{"formula": "Pt3Ga", "case": "(101) film, about 9 Å thick", "xc": "HSE", "work function Φ [eV]": 5.1}
{"formula": "tetragonal RhIrLaAs₂ (1 0 0) surface", "sg": "P4/nmm", "case": "film 6.5 angstroms in thickness", "xc": "GGA-PBEsol", "work function Φ [eV]": 4.0}
{"formula": "Sr2HfBiO6", "sg": "P21/c", "case": "(010) surface, 6.0 Å film", "xc": "WC", "remark": "doubtful: a missing or small moment may come from starting with too little spin, or none", "work function Φ [eV]": 4.8}
{"formula": "tetragonal PtIr₂Fe (1 0 0) surface", "sg": "I4̄m2", "case": "film 5.7 angstroms in thickness", "xc": "r²SCAN", "work function Φ [eV]": 5.2}